Computed values

Sr2ZnMoO6 (Fm-3m) by DFT (PBE) -> effective mass of electrons 1.58 m0
AlTaO4 (P-4m2) by DFT (r2SCAN) -> hole effective mass mh* harmonically averaged over directions 1.033 m0
monoclinic InGaAlN3 (Cm), +2.4% uniaxial strain along [100] by HSE06@PBE -> computed minimum vertical band gap 2.200 eV
rhombohedral ScZnAlO4 (R3m), +1% biaxial strain in the (0001) plane by DFT (PBEsol) -> E(ε) − E(0) 1.991 meV per atom, mean in-plane stress σ∥ (positive = tensile) 2.954 GPa
cubic GeSe by DFT (PBEsol) -> polycrystalline longitudinal sound velocity 4.760 km/s, speed of sound (shear waves, polycrystal) 2.907 km/s, Debye temperature from elastic constants 343.7 K
c-HfO2 by DFT (PBE) -> lattice constant a 5.079 Å, volumetric mass density 10.67 g/cm^3, avg. NN distance rNN 2.199 Å, closest interatomic contact involving hafnium 2.199 Å; vs expt.: a = 5.115 Å (fluorite), density 10.43 g/cm³ (cubic)
TaSbO5 (I4mm) by DFT (PBE) -> volume 18.9 Å³/atom
Li8S (Immm), on the lattice of Ag8S by DFT (PBEsol) -> avg. NN distance rNN 2.443 Å, avg. 1NN shell distance (Li site) 2.902 Å
4H-SiC (P63mc), started as P63mc by DFT (PBE) -> computed bandgap energy 2.23 eV; vs expt.: band gap 3.3 eV (4H)
tetragonal BaPbTiSnO6 (P42/mmc) by DFT (PBE) -> formation energy from the elements -2.21 eV atom⁻¹
cinnabar CdTe (P3221), on the lattice of HgTe by BLYP+D3(BJ) -> Voigt–Reuss–Hill shear modulus 23.06 GPa, E_Hill 57.58 GPa, second-order elastic constant C33 74.45 GPa, second-order elastic constant C44 26.47 GPa, speed of sound (shear waves, polycrystal) 1.823 km/s, Debye temperature from elastic constants 196.7 K; vs expt.: unstrained CdTe (F-43m): shear modulus 14.2 GPa, Debye temperature 160 K (calorimetric, limit T to 0 K); unstrained CdTe (zincblende, F-43m): Young's modulus 37 GPa, transverse speed of sound 1.7 km/s (300 K)
trigonal ordered CuGa0.5Al0.5O2 (P-3m1), on the lattice of Cu2InAlO4 by SevenNet-0 (machine-learned potential) -> bulk modulus B 104 GPa